DFT results

| formula | symmetry | method | remark | energy of mixing from Y2ScCu3O6 and Y2ScAg3O6 in the C2/m structure [meV/atom] |
|---|---|---|---|---|
| Y2ScCu2AgO6 | C2 | B1WC | doubtful: it includes the strain energy of another functional's geometry | 13.00 |